First-principles data

At the optB86b-vdW level, a parallel bilayer of WGe2N4 sliding from AbBcBbA BcCaCcB to AbBcBbA CaAbAaC stacking (stacking listed bottom to top, anions in uppercase) (remark: the same calculation in r2SCAN+rVV10 missed its lab check) shows a width of a shear domain wall in the Frenkel–Kontorova model of 6.26 nm.
At the rev-vdW-DF2 level, bilayer GaS (parallel, AbbA BccB → AbbA CaaC sliding) (εxx = εyy = -4%, atomic planes listed from the bottom, A/B/C for anions and a/b/c for cations) (remark: the same calculation in r2SCAN+rVV10 missed its lab check) shows a width of a shear domain wall in the Frenkel–Kontorova model of 4.86 nm.
At the DFT-LDA level, bilayer α-In2Se3-type In2S3 with both fourfold sides at the interface, sliding from AcBbA BcCaB to AcBbA CaAbC stacking (1 GPa out-of-plane compression, bottom-to-top site notation, anions capitalized) (remark: the same calculation in r2SCAN+rVV10 missed its lab check; a layer's own planes slip at some shifts, so it may keep its form only by symmetry) shows a width of a shear domain wall in the Frenkel–Kontorova model of 2.71 nm.
At the r2SCAN+rVV10 level, MoSSe bilayer on the AbA BcB-to-AbA CaC sliding path, upper layer Se-Mo-S and lower layer S-Mo-Se (bottom to top) (4 GPa out-of-plane compression, bottom-to-top site notation, anions capitalized) (remark: this method missed its lab check) shows a width of a shear domain wall in the Frenkel–Kontorova model of 2.66 nm.
At the DFT-LDA level, a bilayer of α-In2Se3-type In2Te3 (fourfold side down) on α-In2Se3-type In2Te3 (fourfold side up) sliding from AcBbA BcCaB to AcBbA CaAbC stacking (sites lettered from the bottom, anions in capitals) (remark: the same calculation in r2SCAN+rVV10 missed its lab check; a layer's own planes slip at some shifts, so it may keep its form only by symmetry) shows a width of a shear domain wall in the Frenkel–Kontorova model of 2.90 nm.
According to DFT-LDA, a bilayer of H-WSeTe (Se-W-Te from the bottom) on H-WSeTe (Te-W-Se from the bottom) sliding from AbA BcB to AbA CaC stacking (stacking listed bottom to top, anions in uppercase) (remark: the same calculation in r2SCAN+rVV10 missed its lab check) has a width of a shear domain wall in the Frenkel–Kontorova model of 3.56 nm.